First-principles data

La2O3(0001) (hexagonal phase, clean surface), C atom (bonded to 3 H and C; one of 2 alike) of intact adsorbed acetylacetone (enol), 0.83 nm⁻² coverage by r²SCAN ΔSCF on r²SCAN+rVV10 geometries (remark: not checked against measurements; at best metastable, as a reacted form is lower) => initial-state part of the C 1s shift (relative to C bonded to 3 H and C in gaseous Hacac, a mean over 2 such atoms) -0.42 eV